Relaxed structures from a DFT study of Pt on Se's site in free-standing monolayer InSe

They can include metastable forms and reference structures, such as a clean host or a free molecule. Learned potentials proposed many of the starting structures, and made any amorphous part.

A slab (In72PtSe71, charge -1, net moment 1 μB), relaxed in HSE06:
144
Lattice="24.2335 0 0 -12.1167 20.9868 0 0 0 21" pbc="T T F"
Se 0 2.332 7.766
Se 4.045 2.327 7.858
Se 8.078 2.333 7.888
Se 12.117 2.334 7.893
Se 16.156 2.334 7.888
Se 20.189 2.328 7.857
Se -2.019 5.837 7.858
Se 2.019 5.837 7.858
Se 6.06 5.83 7.883
Se 10.098 5.83 7.896
Se 14.136 5.83 7.896
Se 18.174 5.831 7.884
Se -4.04 9.326 7.888
Se 0 9.332 7.875
Se 4.04 9.326 7.887
Se 8.079 9.327 7.895
Se 12.117 9.327 7.899
Se 16.155 9.327 7.896
Se -6.06 12.824 7.893
Se -2.021 12.825 7.885
Se 2.02 12.825 7.884
Se 6.061 12.824 7.891
Se 10.098 12.824 7.894
Se 14.136 12.824 7.895
Se -8.079 16.322 7.887
Se -4.039 16.322 7.885
Se 0 16.323 7.885
Se 4.039 16.322 7.884
Se 8.079 16.322 7.886
Se 12.117 16.321 7.882
Se -10.09 19.818 7.857
Se -6.054 19.818 7.875
Se -2.019 19.822 7.885
Se 2.019 19.822 7.885
Se 6.054 19.819 7.874
Se 10.09 19.818 7.856
In -0.001 0.025 9.063
In 4.04 -0.002 9.123
In 8.077 -0.001 9.136
In 12.117 0 9.141
In 16.157 -0.001 9.136
In 20.193 -0.001 9.122
In -1.998 3.485 9.064
In 1.998 3.485 9.064
In 6.052 3.497 9.132
In 10.096 3.497 9.146
In 14.138 3.497 9.146
In 18.182 3.497 9.132
In -4.035 6.99 9.133
In 0 6.998 9.124
In 4.035 6.99 9.131
In 8.076 6.994 9.146
In 16.157 6.995 9.147
In -6.057 10.492 9.147
In -2.018 10.493 9.137
In 2.018 10.493 9.136
In 6.057 10.492 9.145
In -8.078 13.993 9.146
In -4.039 13.991 9.141
In 0 13.991 9.138
In 4.039 13.991 9.139
In 8.078 13.992 9.144
In 12.117 13.993 9.146
In -10.1 17.495 9.131
In -6.058 17.491 9.136
In -2.02 17.489 9.138
In 2.02 17.489 9.137
In 6.058 17.49 9.135
In 10.1 17.495 9.13
In 12.117 6.995 9.152
In 10.097 10.494 9.151
In 14.137 10.494 9.152
In 4.032 0.005 11.925
In 8.071 0 11.938
In 12.117 0 11.943
In 16.163 0 11.938
In 20.202 0.005 11.925
In 0.001 0.111 11.864
In -1.926 3.444 11.865
In 1.925 3.443 11.865
In 6.029 3.498 11.934
In 10.089 3.497 11.948
In 14.144 3.497 11.949
In 18.204 3.498 11.934
In -4.024 6.97 11.935
In 0 6.986 11.926
In 4.024 6.969 11.934
In 8.072 6.992 11.949
In -6.054 10.487 11.949
In -2.016 10.487 11.939
In 2.016 10.487 11.938
In 6.054 10.487 11.947
In -8.081 13.999 11.948
In -4.039 13.991 11.943
In 0 13.989 11.94
In 4.039 13.991 11.942
In 8.082 13.999 11.947
In 12.117 13.999 11.948
In -10.113 17.515 11.934
In -6.062 17.495 11.938
In -2.021 17.49 11.941
In 2.022 17.49 11.94
In 6.062 17.495 11.937
In 10.113 17.516 11.933
In 12.117 6.994 11.955
In 16.162 6.992 11.95
In 10.096 10.495 11.953
In 14.138 10.495 11.954
Pt 0 2.332 13.234
Se 3.983 2.339 13.16
Se 8.055 2.334 13.189
Se 12.117 2.332 13.197
Se 16.179 2.333 13.189
Se 20.251 2.338 13.161
Se -1.997 5.777 13.162
Se 1.998 5.777 13.161
Se 6.047 5.823 13.196
Se 10.092 5.828 13.204
Se 14.141 5.828 13.204
Se 18.187 5.822 13.197
Se -4.029 9.307 13.189
Se 0 9.313 13.19
Se 4.03 9.306 13.188
Se 8.074 9.324 13.203
Se 12.117 9.328 13.206
Se 16.16 9.324 13.204
Se -6.059 12.825 13.197
Se -2.019 12.82 13.194
Se 2.02 12.82 13.193
Se 6.059 12.825 13.195
Se 10.098 12.831 13.203
Se 14.135 12.831 13.204
Se -8.091 16.342 13.188
Se -4.044 16.326 13.194
Se 0 16.323 13.192
Se 4.044 16.326 13.192
Se 8.092 16.342 13.187
Se 12.116 16.337 13.195
Se -6.07 19.828 13.19
Se -2.024 19.823 13.194
Se 2.024 19.823 13.193
Se 6.071 19.828 13.188
Se -10.132 19.867 13.16
Se 10.132 19.867 13.16

A slab (In72PtSe71, charge -2), relaxed in HSE06:
144
Lattice="24.2335 0 0 -12.1167 20.9868 0 0 0 21" pbc="T T F"
Se 8.094 2.331 7.73
Se 12.131 2.321 7.712
Se 16.169 2.32 7.747
Se 6.073 5.838 7.731
Se 10.12 5.839 7.707
Se 14.163 5.831 7.722
Se 4.047 9.341 7.73
Se 8.097 9.343 7.707
Se 12.141 9.342 7.716
Se 16.176 9.327 7.745
Se 6.057 12.843 7.712
Se 10.112 12.847 7.722
Se 14.146 12.843 7.745
Se -0.018 16.313 7.75
Se 4.025 16.319 7.745
Se 8.074 16.341 7.748
Se 2.009 19.811 7.745
Se 20.212 2.3 7.783
Se 4.029 2.358 7.792
Se -1.991 5.807 7.791
Se 2.038 5.808 7.792
Se 18.209 5.811 7.771
Se -4.031 9.3 7.774
Se 0.004 9.293 7.789
Se -6.063 12.823 7.766
Se -2.029 12.81 7.755
Se 2.007 12.812 7.751
Se -8.097 16.344 7.774
Se -4.057 16.323 7.755
Se 12.118 16.362 7.772
Se -6.086 19.841 7.789
Se -2.037 19.817 7.751
Se 6.063 19.824 7.793
Se -10.102 19.856 7.791
Se 10.079 19.851 7.783
Se 0.104 2.392 7.952
In 8.06 0.014 9.013
In 12.105 -0.001 8.988
In 6.055 3.496 8.994
In 10.111 3.501 8.961
In 14.148 3.492 8.972
In 18.211 3.468 9.024
In -3.988 6.958 9.05
In 4.035 6.994 8.994
In 8.088 7.002 8.962
In 12.138 7.001 8.962
In 16.188 6.984 8.993
In -6.037 10.482 9.015
In -2.011 10.47 9.02
In 2.023 10.471 9.013
In 6.068 10.504 8.961
In 10.113 10.509 8.962
In 14.156 10.505 8.984
In -8.077 14.015 9.016
In -4.04 13.991 9.009
In -0.011 13.977 9.003
In 4.033 13.982 8.988
In 8.079 14.004 8.972
In 12.123 14.025 8.993
In -6.074 17.507 9.021
In -2.037 17.487 9.003
In 2.006 17.481 8.998
In 6.05 17.487 9.011
In 10.089 17.535 9.024
In 4.032 20.98 9.011
In -0.011 0.022 9.147
In 20.21 0.009 9.101
In 4.008 0.055 9.07
In -2.006 3.477 9.147
In 0.033 6.941 9.07
In -10.105 17.552 9.05
In 2.128 3.561 9.361
In 8.05 0.019 11.814
In 6.128 3.505 11.788
In 10.135 3.505 11.757
In 14.123 3.493 11.767
In 18.141 3.455 11.823
In 8.106 7.011 11.759
In 12.142 7.007 11.759
In 16.188 6.986 11.789
In 4.08 7.052 11.788
In -6.03 10.469 11.814
In -2.015 10.464 11.817
In 2.023 10.46 11.814
In 6.083 10.523 11.757
In 10.12 10.51 11.76
In 14.158 10.506 11.782
In -8.085 14.028 11.814
In -4.044 13.988 11.807
In -0.018 13.972 11.802
In 4.023 13.969 11.788
In 8.067 13.982 11.768
In 12.125 14.023 11.79
In -6.081 17.508 11.818
In -2.045 17.483 11.802
In 1.99 17.472 11.797
In 6.024 17.457 11.809
In 10.044 17.48 11.824
In -0.028 20.984 11.788
In 3.994 20.973 11.809
In 3.968 0.074 11.88
In 23.896 0.239 11.934
In 22.253 3.086 11.934
In -3.948 6.886 11.851
In 0.029 6.897 11.879
In -10.147 17.622 11.852
In 8.031 20.959 11.919
In 2.057 3.52 12.284
Se 12.123 2.33 13.036
Se 8.175 2.352 13.049
Se 10.131 5.844 13.008
Se 14.143 5.831 13.021
Se 6.116 5.863 13.023
Se 8.107 9.349 13.008
Se 12.132 9.336 13.019
Se 16.158 9.323 13.046
Se 4.105 9.402 13.049
Se 2.005 12.813 13.047
Se 6.06 12.831 13.037
Se 10.102 12.83 13.021
Se 14.133 12.829 13.046
Se -2.037 19.815 13.047
Se 16.078 2.316 13.058
Se -1.975 5.668 13.069
Se 18.171 5.811 13.057
Se -4.027 9.282 13.061
Se -0.004 9.313 13.059
Se -6.067 12.82 13.051
Se -2.034 12.814 13.061
Se -4.056 16.316 13.061
Se -0.028 16.307 13.051
Se 3.994 16.289 13.051
Se 8.025 16.264 13.058
Se 12.098 16.328 13.058
Se -8.111 16.356 13.062
Se -6.073 19.824 13.059
Se 1.968 19.799 13.051
Se 5.955 19.761 13.082
Se -10.215 19.94 13.07
Se 4.314 2.32 13.2
Se 19.991 2.269 13.197
Se 2.147 6.075 13.199
Se 9.941 19.675 13.197
Pt 0.045 2.357 13.293

A slab (In72PtSe71), relaxed in rev-vdW-DF2:
144
Lattice="24.2958 0 0 -12.1479 21.0408 0 0 0 21" pbc="T T F"
Se 0 2.337 7.753
Se 4.059 2.331 7.833
Se 20.237 2.331 7.832
Se -2.024 5.856 7.835
Se 2.024 5.857 7.832
Se 0 9.356 7.85
Se -10.113 19.867 7.834
Se -6.07 19.869 7.849
Se 6.069 19.869 7.85
Se 10.113 19.867 7.833
Se 8.099 2.338 7.859
Se 12.148 2.339 7.862
Se 16.197 2.338 7.86
Se 6.075 5.845 7.854
Se 10.124 5.844 7.861
Se 14.172 5.845 7.862
Se 18.221 5.845 7.855
Se -4.05 9.351 7.86
Se 4.05 9.351 7.86
Se 8.099 9.352 7.861
Se 12.148 9.351 7.863
Se 16.197 9.352 7.862
Se -6.075 12.858 7.863
Se -2.025 12.859 7.858
Se 2.025 12.86 7.858
Se 6.075 12.858 7.862
Se 10.123 12.858 7.861
Se 14.173 12.858 7.862
Se -8.099 16.364 7.859
Se -4.048 16.364 7.858
Se 0 16.365 7.86
Se 4.048 16.364 7.858
Se 8.099 16.365 7.859
Se 12.148 16.364 7.854
Se -2.023 19.872 7.858
Se 2.023 19.871 7.858
In -0.001 0.02 9.079
In 4.052 -0.002 9.137
In 8.098 -0.002 9.145
In 12.148 -0.001 9.149
In 16.197 -0.002 9.146
In 20.243 -0.002 9.135
In -2.007 3.496 9.078
In 2.008 3.497 9.077
In 6.069 3.506 9.142
In 18.228 3.506 9.141
In -4.046 7.009 9.143
In 0 7.017 9.137
In 4.046 7.009 9.141
In 8.097 7.013 9.148
In 16.198 7.013 9.149
In -2.023 10.521 9.146
In 2.023 10.521 9.145
In -4.049 14.027 9.149
In 0 14.027 9.149
In 4.049 14.027 9.149
In 12.148 14.029 9.148
In -10.125 17.539 9.142
In -6.073 17.535 9.145
In -2.025 17.534 9.148
In 2.025 17.534 9.149
In 6.073 17.535 9.145
In 10.125 17.539 9.141
In 10.122 3.506 9.151
In 14.174 3.507 9.151
In 12.148 7.013 9.152
In -6.073 10.519 9.151
In 6.073 10.52 9.151
In 10.123 10.521 9.151
In 14.173 10.521 9.152
In -8.099 14.028 9.151
In 8.099 14.028 9.151
In 4.045 0.003 11.944
In 20.252 0.004 11.942
In 0 0.095 11.888
In -1.944 3.46 11.887
In 1.943 3.46 11.886
In 6.049 3.506 11.949
In 18.247 3.506 11.949
In 0.001 7.008 11.944
In 4.036 6.992 11.949
In -10.135 17.555 11.949
In 10.135 17.557 11.949
In 8.094 -0.001 11.952
In 12.148 0 11.956
In 16.202 -0.001 11.952
In 10.117 3.506 11.958
In 14.179 3.506 11.958
In -4.037 6.994 11.95
In 8.095 7.011 11.955
In 12.148 7.012 11.958
In 16.201 7.011 11.956
In -6.07 10.515 11.958
In -2.022 10.517 11.952
In 2.022 10.517 11.952
In 6.07 10.515 11.958
In 10.122 10.521 11.958
In 14.174 10.521 11.959
In -8.101 14.033 11.958
In -4.049 14.027 11.956
In 0 14.026 11.956
In 4.049 14.027 11.956
In 8.101 14.034 11.958
In 12.148 14.032 11.955
In -6.076 17.538 11.952
In -2.026 17.535 11.955
In 2.026 17.535 11.956
In 6.076 17.538 11.952
Pt 0 2.339 13.228
Se 4.002 2.343 13.216
Se 8.081 2.339 13.238
Se 12.148 2.339 13.244
Se 16.215 2.339 13.238
Se 20.294 2.343 13.216
Se -2.005 5.801 13.215
Se 2.006 5.801 13.216
Se 6.067 5.84 13.241
Se 10.12 5.844 13.246
Se 14.175 5.844 13.247
Se 18.229 5.84 13.242
Se -4.042 9.336 13.239
Se 0 9.342 13.24
Se 4.042 9.336 13.238
Se 8.097 9.349 13.246
Se 16.199 9.349 13.247
Se 12.148 9.351 13.247
Se -6.074 12.858 13.244
Se -2.025 12.855 13.244
Se 2.025 12.855 13.244
Se 6.075 12.858 13.244
Se 10.124 12.861 13.246
Se 14.171 12.861 13.247
Se -8.108 16.379 13.238
Se -4.052 16.367 13.244
Se 0 16.365 13.244
Se 4.053 16.367 13.244
Se 8.108 16.379 13.238
Se 12.148 16.373 13.241
Se -10.151 19.91 13.215
Se -6.082 19.876 13.24
Se -2.028 19.874 13.244
Se 2.028 19.874 13.244
Se 6.083 19.877 13.239
Se 10.151 19.91 13.215

A slab (In128PtSe127), relaxed in r2SCAN+rVV10:
256
Lattice="32.0571 0 0 -16.0285 27.7622 0 0 0 21" pbc="T T F"
Se 0 2.313 7.773
Se 4.017 2.307 7.853
Se 8.014 2.315 7.885
Se 12.021 2.314 7.887
Se 16.028 2.313 7.886
Se 20.036 2.313 7.886
Se 24.043 2.315 7.885
Se 28.04 2.307 7.852
Se -2.003 5.795 7.854
Se 2.003 5.796 7.852
Se 6.012 5.785 7.879
Se 10.018 5.784 7.888
Se 14.025 5.784 7.886
Se 18.032 5.784 7.886
Se 22.039 5.784 7.888
Se 26.045 5.785 7.88
Se -4.008 9.254 7.885
Se 0 9.26 7.873
Se 4.008 9.253 7.885
Se 8.015 9.254 7.888
Se 12.021 9.254 7.887
Se 16.028 9.254 7.886
Se 20.036 9.254 7.886
Se 24.043 9.254 7.889
Se -6.011 12.724 7.887
Se -2.004 12.725 7.884
Se 2.004 12.725 7.884
Se 6.011 12.724 7.887
Se 10.018 12.724 7.886
Se 14.025 12.724 7.886
Se 18.032 12.724 7.886
Se 22.039 12.724 7.886
Se -8.014 16.195 7.886
Se -4.007 16.195 7.886
Se 0 16.195 7.886
Se 4.007 16.195 7.886
Se 8.014 16.195 7.886
Se 12.021 16.195 7.886
Se 16.029 16.195 7.886
Se 20.036 16.195 7.886
Se -10.018 19.665 7.886
Se -6.011 19.665 7.886
Se -2.004 19.665 7.886
Se 2.004 19.665 7.886
Se 6.011 19.665 7.886
Se 10.018 19.665 7.886
Se 14.025 19.665 7.888
Se 18.032 19.664 7.888
Se -12.022 23.134 7.885
Se -8.014 23.134 7.884
Se -4.007 23.135 7.886
Se 0 23.135 7.886
Se 4.007 23.135 7.886
Se 8.014 23.134 7.884
Se 12.022 23.134 7.885
Se 16.028 23.134 7.88
Se -14.015 26.6 7.854
Se -10.013 26.602 7.872
Se -6.01 26.605 7.884
Se -2.004 26.605 7.886
Se 2.004 26.605 7.886
Se 6.01 26.605 7.884
Se 10.012 26.602 7.873
Se 14.015 26.6 7.853
In -0.001 0.02 9.085
In 4.009 -0.001 9.142
In 28.048 -0.001 9.14
In -1.986 3.459 9.084
In 1.986 3.461 9.083
In 0 6.943 9.142
In 8.013 -0.002 9.155
In 12.021 0 9.161
In 16.029 0 9.162
In 20.036 0 9.162
In 24.043 -0.002 9.156
In 6.003 3.469 9.151
In 10.017 3.47 9.163
In 14.025 3.47 9.162
In 18.032 3.47 9.162
In 22.04 3.47 9.163
In 26.054 3.469 9.151
In -4.003 6.935 9.152
In 4.002 6.934 9.151
In 8.013 6.94 9.161
In 12.021 6.94 9.163
In 16.029 6.941 9.162
In 20.036 6.941 9.162
In 24.044 6.94 9.162
In -6.01 10.41 9.163
In -2.002 10.411 9.156
In 2.002 10.411 9.155
In 6.01 10.41 9.163
In 10.018 10.411 9.163
In 14.025 10.411 9.162
In 18.032 10.411 9.162
In 22.039 10.411 9.163
In -8.014 13.881 9.162
In -4.007 13.881 9.161
In 0 13.881 9.16
In 4.007 13.881 9.161
In 8.014 13.881 9.162
In 12.021 13.881 9.162
In 16.029 13.881 9.162
In 20.036 13.881 9.162
In -10.018 17.351 9.162
In -6.011 17.351 9.162
In -2.004 17.351 9.162
In 2.004 17.351 9.162
In 6.011 17.351 9.162
In 10.018 17.351 9.162
In 14.025 17.351 9.162
In 18.032 17.351 9.162
In -12.022 20.823 9.163
In -8.014 20.822 9.162
In -4.007 20.822 9.162
In 0 20.822 9.162
In 4.007 20.822 9.162
In 8.014 20.822 9.162
In 12.022 20.822 9.163
In 16.029 20.824 9.162
In -14.028 24.299 9.151
In -10.017 24.294 9.155
In -6.011 24.292 9.16
In -2.004 24.292 9.162
In 2.004 24.292 9.162
In 6.011 24.292 9.16
In 10.017 24.293 9.155
In 14.028 24.299 9.151
In 4.001 0.004 11.927
In 8.009 0 11.94
In 12.021 0 11.946
In 16.029 0 11.946
In 20.036 0 11.946
In 24.048 -0.001 11.94
In 28.057 0.005 11.926
In 0 0.106 11.871
In -1.914 3.417 11.869
In 1.913 3.418 11.868
In 5.982 3.469 11.937
In 10.012 3.469 11.948
In 14.025 3.47 11.946
In 18.032 3.47 11.946
In 22.045 3.469 11.948
In 26.075 3.469 11.937
In -3.992 6.918 11.938
In 0.001 6.933 11.928
In 3.991 6.916 11.937
In 8.009 6.938 11.946
In 12.021 6.94 11.948
In 16.029 6.941 11.946
In 20.036 6.941 11.946
In 24.047 6.938 11.947
In -6.007 10.406 11.948
In -2 10.406 11.94
In 2 10.406 11.94
In 6.007 10.406 11.948
In 10.017 10.411 11.948
In 14.025 10.411 11.946
In 18.032 10.411 11.946
In 22.04 10.411 11.948
In -8.014 13.881 11.946
In -4.007 13.881 11.946
In 0 13.88 11.945
In 4.007 13.881 11.946
In 8.014 13.881 11.946
In 12.021 13.881 11.946
In 16.029 13.881 11.946
In 20.036 13.881 11.946
In -10.018 17.351 11.946
In -6.011 17.351 11.946
In -2.004 17.351 11.946
In 2.004 17.351 11.946
In 6.011 17.351 11.946
In 10.018 17.351 11.946
In 14.025 17.351 11.946
In 18.032 17.351 11.946
In -12.023 20.827 11.948
In -8.014 20.822 11.946
In -4.007 20.822 11.946
In 0 20.822 11.946
In 4.007 20.822 11.946
In 8.014 20.822 11.946
In 12.024 20.827 11.948
In 16.028 20.828 11.947
In -14.038 24.316 11.937
In -10.02 24.297 11.94
In -6.012 24.292 11.945
In -2.004 24.292 11.946
In 2.004 24.292 11.946
In 6.012 24.292 11.945
In 10.02 24.297 11.94
In 14.038 24.318 11.937
Pt 0 2.315 13.227
Se 3.953 2.319 13.187
Se 7.994 2.315 13.211
Se 12.021 2.314 13.221
Se 16.028 2.313 13.221
Se 20.036 2.313 13.221
Se 24.063 2.315 13.212
Se 28.104 2.319 13.187
Se -1.981 5.734 13.186
Se 1.982 5.734 13.187
Se 6.001 5.778 13.216
Se 10.015 5.783 13.222
Se 14.025 5.784 13.221
Se 18.032 5.784 13.221
Se 22.042 5.783 13.223
Se 26.056 5.778 13.217
Se -3.998 9.236 13.213
Se 0 9.242 13.212
Se 3.998 9.236 13.211
Se 8.012 9.252 13.222
Se 12.021 9.254 13.222
Se 16.028 9.254 13.221
Se 20.036 9.254 13.221
Se 24.045 9.252 13.223
Se -6.011 12.724 13.221
Se -2.004 12.721 13.219
Se 2.004 12.721 13.219
Se 6.011 12.724 13.22
Se 10.018 12.724 13.221
Se 14.025 12.724 13.221
Se 18.032 12.724 13.221
Se 22.039 12.724 13.221
Se -8.014 16.195 13.221
Se -4.007 16.195 13.221
Se 0 16.195 13.221
Se 4.007 16.195 13.221
Se 8.014 16.195 13.221
Se 12.021 16.195 13.221
Se 16.029 16.195 13.221
Se 20.036 16.195 13.221
Se -10.018 19.665 13.221
Se -6.011 19.665 13.221
Se -2.004 19.665 13.221
Se 2.004 19.665 13.221
Se 6.011 19.665 13.221
Se 10.018 19.665 13.221
Se 14.026 19.667 13.222
Se 18.031 19.668 13.223
Se -8.017 23.137 13.219
Se -4.007 23.135 13.221
Se 0 23.135 13.221
Se 4.007 23.135 13.221
Se 8.017 23.137 13.219
Se 16.028 23.146 13.217
Se -12.032 23.152 13.212
Se 12.033 23.152 13.212
Se -14.056 26.649 13.186
Se -10.028 26.611 13.212
Se -6.013 26.607 13.219
Se -2.004 26.605 13.221
Se 2.004 26.605 13.221
Se 6.013 26.607 13.219
Se 10.029 26.612 13.212
Se 14.056 26.65 13.186

A slab (In72PtSe71, charge -1, net moment 1 μB), relaxed in rev-vdW-DF2:
144
Lattice="24.2958 0 0 -12.1479 21.0408 0 0 0 21" pbc="T T F"
Se 0 2.339 7.753
Se 4.057 2.332 7.828
Se 20.238 2.331 7.829
Se -2.024 5.855 7.827
Se 2.023 5.854 7.827
Se 0 9.355 7.848
Se 12.148 16.365 7.85
Se -10.115 19.868 7.828
Se -6.07 19.87 7.847
Se 10.113 19.868 7.827
Se 8.099 2.338 7.857
Se 12.148 2.339 7.861
Se 16.197 2.338 7.858
Se 6.074 5.845 7.852
Se 10.123 5.844 7.859
Se 14.172 5.844 7.859
Se 18.221 5.844 7.85
Se -4.05 9.352 7.854
Se 4.05 9.351 7.857
Se 8.098 9.351 7.859
Se 12.147 9.351 7.859
Se 16.197 9.351 7.857
Se -6.075 12.858 7.857
Se -2.024 12.859 7.855
Se 2.025 12.859 7.857
Se 6.074 12.858 7.861
Se 10.122 12.858 7.858
Se 14.172 12.858 7.857
Se -8.099 16.366 7.854
Se -4.048 16.365 7.855
Se 0.001 16.366 7.859
Se 4.049 16.364 7.858
Se 8.099 16.365 7.858
Se -2.024 19.872 7.857
Se 2.024 19.872 7.858
Se 6.07 19.87 7.85
In -0.001 0.018 9.074
In 4.051 -0.001 9.133
In 8.097 -0.001 9.143
In 12.148 0 9.148
In 16.197 -0.001 9.145
In 20.246 -0.001 9.134
In -2.009 3.499 9.075
In 2.009 3.498 9.075
In 6.068 3.505 9.136
In 10.122 3.507 9.148
In 14.174 3.507 9.149
In 18.228 3.506 9.136
In -4.046 7.01 9.135
In 0 7.014 9.133
In 4.044 7.009 9.136
In 8.097 7.013 9.147
In 12.147 7.013 9.149
In 16.198 7.013 9.145
In -6.074 10.519 9.145
In -2.024 10.52 9.141
In 2.023 10.52 9.143
In 6.073 10.519 9.148
In 10.123 10.52 9.148
In 14.173 10.521 9.147
In -8.1 14.029 9.145
In -4.049 14.027 9.145
In 0 14.027 9.146
In 4.049 14.027 9.148
In 8.099 14.028 9.148
In 12.147 14.029 9.144
In -10.125 17.539 9.136
In -6.074 17.535 9.141
In -2.025 17.534 9.147
In 2.026 17.534 9.148
In 6.074 17.535 9.145
In 10.126 17.54 9.136
In 4.042 0.004 11.943
In 20.254 0.003 11.945
In -0.002 0.089 11.883
In -1.948 3.463 11.884
In 1.948 3.461 11.884
In 6.048 3.506 11.946
In 18.248 3.507 11.946
In -4.037 6.991 11.945
In 0 7.004 11.943
In 4.035 6.99 11.946
In -10.136 17.556 11.946
In 10.137 17.557 11.946
In 8.092 0 11.952
In 12.148 0 11.958
In 16.202 0 11.954
In 10.116 3.506 11.958
In 14.18 3.507 11.958
In 8.093 7.011 11.957
In 12.148 7.012 11.958
In 16.202 7.011 11.954
In -6.07 10.514 11.954
In -2.022 10.515 11.951
In 2.022 10.516 11.952
In 6.07 10.514 11.958
In 10.122 10.521 11.958
In 14.174 10.521 11.956
In -8.102 14.034 11.954
In -4.049 14.027 11.954
In 0 14.025 11.956
In 4.049 14.027 11.958
In 8.102 14.033 11.958
In 12.148 14.033 11.954
In -6.077 17.539 11.95
In -2.026 17.535 11.956
In 2.027 17.535 11.958
In 6.077 17.538 11.954
Pt -0.001 2.338 13.217
Se 4.001 2.344 13.217
Se 8.078 2.34 13.237
Se 12.148 2.34 13.244
Se 16.218 2.341 13.238
Se 20.295 2.345 13.217
Se -2.008 5.801 13.216
Se 2.005 5.798 13.217
Se 6.064 5.839 13.241
Se 10.119 5.844 13.246
Se 14.176 5.845 13.246
Se 18.231 5.84 13.24
Se -4.043 9.333 13.235
Se 0 9.339 13.238
Se 4.041 9.332 13.237
Se 8.097 9.349 13.247
Se 16.2 9.349 13.244
Se 12.148 9.352 13.245
Se -6.077 12.857 13.24
Se -2.026 12.853 13.243
Se 2.025 12.853 13.244
Se 6.076 12.857 13.244
Se 10.125 12.861 13.246
Se 14.172 12.862 13.244
Se -8.111 16.38 13.235
Se -4.054 16.366 13.242
Se 0 16.365 13.245
Se 4.054 16.367 13.246
Se 8.112 16.381 13.237
Se 12.148 16.375 13.24
Se -10.154 19.91 13.214
Se -6.085 19.877 13.239
Se -2.03 19.875 13.244
Se 2.028 19.875 13.246
Se 6.084 19.878 13.241
Se 10.153 19.91 13.218
